According to PBE, K2ReF4Cl2 in P4/mmm, #123 has a magnetic moment of 0.39 μB per atom.